{"compound": "hexagonal CeBr3", "space_group": "P63/m, hexagonal", "method": "r²SCAN+U", "mean phonon frequency (Ce) [cm-1]": 98, "mean phonon frequency (Br) [cm-1]": 108}
{"compound": "BaCu2Te2", "space_group": "Pnma", "method": "r²SCAN+rVV10", "mean phonon frequency (Ba) [cm-1]": 84, "mean phonon frequency (Cu) [cm-1]": 105, "mean phonon frequency (Te) [cm-1]": 110}
{"compound": "triclinic MgFe(CO3)2", "space_group": "P-1, triclinic", "method": "r²SCAN+U", "mean phonon frequency (Mg) [cm-1]": 311, "mean phonon frequency (Fe) [cm-1]": 197, "mean phonon frequency (C) [cm-1]": 1023, "mean phonon frequency (O) [cm-1]": 540}
{"compound": "monoclinic Mn2Pd3O8", "space_group": "C2/m, monoclinic", "method": "r²SCAN+U", "mean phonon frequency (Mn) [cm-1]": 187, "mean phonon frequency (Pd) [cm-1]": 266, "mean phonon frequency (O) [cm-1]": 455}